HSE06 gives a Ge dangling bond (backed by three Ge) with As in place of the Ge near the interface of GeO2 on Ge(001) (1.4 Å into the Ge from interface 2) (remark: one site in one model; not checked against measurements) a passivation reaction energy (negative if exothermic) exchanging atoms with grey As and Ge (Fermi level at mid-gap of Ge) of -0.64 eV.